First-principles data

HSE06-D3//r2SCAN+rVV10 run on HI adsorbed on bare monoclinic HfO2(-111), coverage 0.76 per nm², reacted: split into I (on Hf) and H (on O), 1 I-H bond opened (remark: not checked against measurements; other products may be lower) finished: ΔE_ads, reactive, from the gas phase (exothermic < 0) = -2.45 eV
r2SCAN+rVV10 run on AsH3/Si0.5Ge0.5(100) adsorption system, clean p(2×2) substrate with buckled dimers, coverage 0.82 per nm², reacted: split into AsH2 (on Si) and H (on Si), 1 As-H bond opened (remark: this method missed its lab check; one random arrangement of the alloy; other products may be lower) finished: ΔE_ads, reactive, from the gas phase (exothermic < 0) = -1.94 eV
HSE06-D3//r2SCAN+rVV10 run on CH3 adsorbed on Si(111), with one H on each top Si atom, coverage 0.87 per nm², reacted: CH4 (with H from the surface, unbound) (remark: not checked against measurements; other products may be lower) finished: ΔE_ads, reactive, from the gas phase (exothermic < 0) = -1.45 eV